Simulation summary

wurtzite AlN (#186), Hf_Al–Y_Al, charge -1, spin 1, about Cs symmetry, nucleus: N with 3 Al at 1.86 to 1.88 Å, 1 Hf at 2.12 Å and 1 Y at 2.97 Å, 2.12 Å from the atom with the most spin
functional: HSE06 hybrid DFT
principal component of A(¹⁴N) with the smallest absolute value: 2.51 MHz
nitrogen-14 hyperfine interaction tensor eigenvalue with the middle absolute value: 4.99 MHz
¹⁴N HFC tensor principal value of greatest magnitude: 5.31 MHz
core-polarization correction to the ¹⁴N Fermi-contact hyperfine coupling: -0.95 MHz